{"formula": "adsorbate-free Al (111) facet", "case": "surface Al atom (bonded to 7 Al, and to F of the adsorbate; 0.1 Å above the adsorbate-free surface's top heavy atom) beside reacted ClF3 (split into Cl (on Al) and 3 × F (on Al)), adsorbed at an areal density of 0.91/nm²", "xc": "r²SCAN+rVV10", "remark": "other products may be lower", "shortest Al-Al bond distance [Å]": 2.78, "d_max(Al–Al) [Å]": 2.95, "length of the Al-F bond to the adsorbed species [Å]": 1.87}